First-principles data

compound  system  theory  mean static relative permittivity at constant strain  εa at fixed strain (static, long axis)  static dielectric constant along b at fixed strain  ε33^S (static, polar axis c)
Ta,N-codoped polar orthorhombic HfO2 (Pca2₁) with Ta on 3.12% of cation sites and N on 1.56% of anion sites  stress-free, one quasi-random Hf31TaO63N cell  r2SCAN meta-GGA  22.1  19.4  24.1  22.8